First-principles data

Within r2SCAN+D3(BJ), chalcopyrite MgSnSb2 (remark: doubtful: it includes the strain energy of another functional's geometry) is found to have an E_form of -0.2 eV per atom.

Within DFT (PBEsol), AlPS2Se2 [P1] is found to have an E_form of -0.5 eV per atom.

Cs2AgAuTe2 [P-6m2] was studied in DFT-LDA, where its E_form equals -0.7 eV per atom.

Within rMS-RPBEl, hexagonal Ti6ZnSb2 [P-62m, #189] is found to have an E_form of -0.4 eV per atom.

Within DFT (PBEsol), tetragonal EuPdGe3 [I4mm, #107] is found to have an E_form of -0.7 eV per atom.

Ba2Zn3S5 [Cmmm] was studied in HSE06 hybrid DFT, where its E_form equals -1.2 eV per atom.

tetragonal Sc4CS3 [I4/mmm, #139] was studied in r2SCAN meta-GGA, where its E_form equals -1.8 eV per atom.

tetragonal TaNb2P3 [I41md, #109] was studied in DFT (PBEsol), where its E_form equals -1.1 eV per atom.